{"compound": "SrMg2Bi2", "space_group": "I4/mmm", "system": "under biaxial strain of +2% in the (001) plane", "method": "SevenNet-l3i5+D3(BJ) (machine-learned potential)", "strain energy per atom [meV atom⁻¹]": 3.855, "average in-plane stress (tensile positive) [GPa]": 0.978}
{"compound": "Ag2HgSnS3Se", "space_group": "Cm", "method": "vdW-DF3-opt1", "enthalpy of formation [eV atom⁻¹]": -0.26}